Calculations on orthorhombic SnIn4Cd (Cmmm) with r2SCAN yield a net transport spin polarization along the majority-spin direction of 0.00 %, a ħω_p (minimum over directions) of 8.38 eV, a ħω_p (largest principal component) of 8.62 eV, a resistivity × mean free path (ρλ) of 9.4 10⁻¹⁶ Ω m², a (ρλ)_min (best transport axis) of 9.2 10⁻¹⁶ Ω m² and a resistivity–mean free path product along the least favorable axis of 9.7 10⁻¹⁶ Ω m².
With r2SCAN, we obtain for trigonal In3ZnHo2 (P3m1) a net transport spin polarization along the majority-spin direction of 0.00 %, a ħω_p (minimum over directions) of 1.45 eV, a ħω_p (largest principal component) of 3.65 eV, a resistivity × mean free path (ρλ) of 26.6 10⁻¹⁶ Ω m², a (ρλ)_min (best transport axis) of 19.8 10⁻¹⁶ Ω m² and a resistivity–mean free path product along the least favorable axis of 86.8 10⁻¹⁶ Ω m².
Calculations on L12 scandium trialuminide (Pm-3m) with r2SCAN yield a net transport spin polarization along the majority-spin direction of 0.00 %, a ħω_p (minimum over directions) of 5.94 eV, a ħω_p (largest principal component) of 5.94 eV, a resistivity × mean free path (ρλ) of 13.2 10⁻¹⁶ Ω m², a (ρλ)_min (best transport axis) of 13.2 10⁻¹⁶ Ω m² and a resistivity–mean free path product along the least favorable axis of 13.2 10⁻¹⁶ Ω m².
Calculations on orthorhombic InAu2Ag3 (Pmmm) with r2SCAN yield a net transport spin polarization along the majority-spin direction of 0.00 %, a ħω_p (minimum over directions) of 7.20 eV, a ħω_p (largest principal component) of 8.13 eV, a resistivity × mean free path (ρλ) of 10.9 10⁻¹⁶ Ω m², a (ρλ)_min (best transport axis) of 10.2 10⁻¹⁶ Ω m² and a resistivity–mean free path product along the least favorable axis of 12.6 10⁻¹⁶ Ω m².
With r²SCAN+rVV10, we obtain for tetragonal In4S5 (I4/m) a net transport spin polarization along the majority-spin direction of 0.00 %, an rms Fermi velocity of 8.19 10⁵ m/s, a ħω_p (minimum over directions) of 3.17 eV, a resistivity × mean free path (ρλ) of 26.7 10⁻¹⁶ Ω m², a (ρλ)_min (best transport axis) of 16.4 10⁻¹⁶ Ω m² and a resistivity–mean free path product along the least favorable axis of 38.9 10⁻¹⁶ Ω m².
With r2SCAN, we obtain for tetragonal In3Ti (I4/mmm) a net transport spin polarization along the majority-spin direction of 0.00 %, a ħω_p (minimum over directions) of 3.71 eV, a ħω_p (largest principal component) of 4.11 eV, a resistivity × mean free path (ρλ) of 17.3 10⁻¹⁶ Ω m², a (ρλ)_min (best transport axis) of 17.0 10⁻¹⁶ Ω m² and a resistivity–mean free path product along the least favorable axis of 17.9 10⁻¹⁶ Ω m².
With r²SCAN+rVV10, we obtain for trigonal InAs2O6 (P-31m) a net transport spin polarization along the majority-spin direction of 0.00 %, an rms Fermi velocity of 4.21 10⁵ m/s, a ħω_p (minimum over directions) of 1.78 eV, a resistivity × mean free path (ρλ) of 29.9 10⁻¹⁶ Ω m², a (ρλ)_min (best transport axis) of 24.5 10⁻¹⁶ Ω m² and a resistivity–mean free path product along the least favorable axis of 53.6 10⁻¹⁶ Ω m².
With r²SCAN+rVV10, we obtain for trigonal Sn2Sb (P-3m1) a net transport spin polarization along the majority-spin direction of 0.00 %, an rms Fermi velocity of 13.07 10⁵ m/s, a ħω_p (minimum over directions) of 8.64 eV, a resistivity × mean free path (ρλ) of 8.8 10⁻¹⁶ Ω m², a (ρλ)_min (best transport axis) of 8.3 10⁻¹⁶ Ω m² and a resistivity–mean free path product along the least favorable axis of 9.0 10⁻¹⁶ Ω m².
With r2SCAN, we obtain for tetragonal CaLiN4 (P4/mmm) a net transport spin polarization along the majority-spin direction of 0.00 %, a ħω_p (minimum over directions) of 1.58 eV, a ħω_p (largest principal component) of 4.61 eV, a resistivity × mean free path (ρλ) of 14.3 10⁻¹⁶ Ω m², a (ρλ)_min (best transport axis) of 10.2 10⁻¹⁶ Ω m² and a resistivity–mean free path product along the least favorable axis of 76.2 10⁻¹⁶ Ω m².
Calculations on Au4Zn3Al (R-3m) with r2SCAN yield a net transport spin polarization along the majority-spin direction of 0.00 %, a ħω_p (minimum over directions) of 8.84 eV, a ħω_p (largest principal component) of 9.04 eV, a resistivity × mean free path (ρλ) of 9.5 10⁻¹⁶ Ω m², a (ρλ)_min (best transport axis) of 9.3 10⁻¹⁶ Ω m² and a resistivity–mean free path product along the least favorable axis of 10.0 10⁻¹⁶ Ω m².
Calculations on Mg2Cu3Si (P63/mmc) with r2SCAN yield a net transport spin polarization along the majority-spin direction of 0.00 %, a ħω_p (minimum over directions) of 4.58 eV, a ħω_p (largest principal component) of 6.57 eV, a resistivity × mean free path (ρλ) of 15.0 10⁻¹⁶ Ω m², a (ρλ)_min (best transport axis) of 9.7 10⁻¹⁶ Ω m² and a resistivity–mean free path product along the least favorable axis of 20.6 10⁻¹⁶ Ω m².
With r²SCAN+rVV10, we obtain for cubic In3Br4 (Pm-3m) a net transport spin polarization along the majority-spin direction of 0.00 %, an rms Fermi velocity of 6.22 10⁵ m/s, a ħω_p (minimum over directions) of 3.31 eV, a resistivity × mean free path (ρλ) of 28.4 10⁻¹⁶ Ω m², a (ρλ)_min (best transport axis) of 28.4 10⁻¹⁶ Ω m² and a resistivity–mean free path product along the least favorable axis of 28.4 10⁻¹⁶ Ω m².
Calculations on tetragonal PdNdSb2 (P4/nmm) with r2SCAN yield a net transport spin polarization along the majority-spin direction of 0.00 %, a ħω_p (minimum over directions) of 2.32 eV, a ħω_p (largest principal component) of 4.40 eV, a resistivity × mean free path (ρλ) of 18.3 10⁻¹⁶ Ω m², a (ρλ)_min (best transport axis) of 14.1 10⁻¹⁶ Ω m² and a resistivity–mean free path product along the least favorable axis of 44.4 10⁻¹⁶ Ω m².
Calculations on orthorhombic Sn4InSr (Immm) with r2SCAN yield a net transport spin polarization along the majority-spin direction of 0.00 %, a ħω_p (minimum over directions) of 3.28 eV, a ħω_p (largest principal component) of 5.68 eV, a resistivity × mean free path (ρλ) of 19.6 10⁻¹⁶ Ω m², a (ρλ)_min (best transport axis) of 14.2 10⁻¹⁶ Ω m² and a resistivity–mean free path product along the least favorable axis of 38.0 10⁻¹⁶ Ω m².
With r2SCAN, we obtain for orthorhombic Pd3NaH (Amm2) a net transport spin polarization along the majority-spin direction of 0.00 %, a ħω_p (minimum over directions) of 3.36 eV, a ħω_p (largest principal component) of 6.26 eV, a resistivity × mean free path (ρλ) of 14.0 10⁻¹⁶ Ω m², a (ρλ)_min (best transport axis) of 7.8 10⁻¹⁶ Ω m² and a resistivity–mean free path product along the least favorable axis of 25.1 10⁻¹⁶ Ω m².
With r²SCAN+rVV10, we obtain for trigonal Ge2SbO6 (P-31m) a net transport spin polarization along the majority-spin direction of 0.00 %, an rms Fermi velocity of 4.56 10⁵ m/s, a ħω_p (minimum over directions) of 2.87 eV, a resistivity × mean free path (ρλ) of 23.5 10⁻¹⁶ Ω m², a (ρλ)_min (best transport axis) of 18.3 10⁻¹⁶ Ω m² and a resistivity–mean free path product along the least favorable axis of 27.4 10⁻¹⁶ Ω m².
With r²SCAN+rVV10, we obtain for cubic TlGeO3 (Pm-3m) a net transport spin polarization along the majority-spin direction of 0.00 %, an rms Fermi velocity of 5.52 10⁵ m/s, a ħω_p (minimum over directions) of 4.45 eV, a resistivity × mean free path (ρλ) of 14.6 10⁻¹⁶ Ω m², a (ρλ)_min (best transport axis) of 14.6 10⁻¹⁶ Ω m² and a resistivity–mean free path product along the least favorable axis of 14.6 10⁻¹⁶ Ω m².
Calculations on orthorhombic GaAu (Pnma) with r²SCAN+rVV10 yield a net transport spin polarization along the majority-spin direction of 0.00 %, an rms Fermi velocity of 10.70 10⁵ m/s, a ħω_p (minimum over directions) of 5.28 eV, a resistivity × mean free path (ρλ) of 13.6 10⁻¹⁶ Ω m², a (ρλ)_min (best transport axis) of 9.9 10⁻¹⁶ Ω m² and a resistivity–mean free path product along the least favorable axis of 19.5 10⁻¹⁶ Ω m².
Calculations on β-molybdenum digermanide (I4/mmm) with r2SCAN yield a net transport spin polarization along the majority-spin direction of 0.00 %, a ħω_p (minimum over directions) of 2.01 eV, a ħω_p (largest principal component) of 2.57 eV, a resistivity × mean free path (ρλ) of 55.6 10⁻¹⁶ Ω m², a (ρλ)_min (best transport axis) of 43.3 10⁻¹⁶ Ω m² and a resistivity–mean free path product along the least favorable axis of 64.7 10⁻¹⁶ Ω m².
With r2SCAN, we obtain for tetragonal Ni8LaBa2CsP8 (P4/nmm) a net transport spin polarization along the majority-spin direction of 0.00 %, a ħω_p (minimum over directions) of 0.37 eV, a ħω_p (largest principal component) of 5.08 eV, a resistivity × mean free path (ρλ) of 13.9 10⁻¹⁶ Ω m², a (ρλ)_min (best transport axis) of 9.3 10⁻¹⁶ Ω m² and a resistivity–mean free path product along the least favorable axis of 815.9 10⁻¹⁶ Ω m².
With r2SCAN, we obtain for orthorhombic AlTbB4 (Cmmm) a net transport spin polarization along the majority-spin direction of 0.00 %.
Calculations on trigonal La4Te3I2 (P-3m1) with r2SCAN yield a net transport spin polarization along the majority-spin direction of 0.00 %, a ħω_p (minimum over directions) of 0.34 eV, a ħω_p (largest principal component) of 3.52 eV, a resistivity × mean free path (ρλ) of 31.2 10⁻¹⁶ Ω m², a (ρλ)_min (best transport axis) of 21.0 10⁻¹⁶ Ω m² and an rms Fermi velocity of 4.73 10⁵ m/s.
With r2SCAN, we obtain for cubic indium monosulfide (Fm-3m) a net transport spin polarization along the majority-spin direction of 0.00 %, a ħω_p (minimum over directions) of 6.36 eV, a ħω_p (largest principal component) of 6.36 eV, a resistivity × mean free path (ρλ) of 10.8 10⁻¹⁶ Ω m², a (ρλ)_min (best transport axis) of 10.8 10⁻¹⁶ Ω m² and a resistivity–mean free path product along the least favorable axis of 10.8 10⁻¹⁶ Ω m².
With r²SCAN+rVV10, we obtain for Nb5Ni4P4 (I4/m) a net transport spin polarization along the majority-spin direction of 0.00 %, an rms Fermi velocity of 2.69 10⁵ m/s, a ħω_p (minimum over directions) of 2.32 eV, a resistivity × mean free path (ρλ) of 23.6 10⁻¹⁶ Ω m², a (ρλ)_min (best transport axis) of 21.0 10⁻¹⁶ Ω m² and a resistivity–mean free path product along the least favorable axis of 25.1 10⁻¹⁶ Ω m².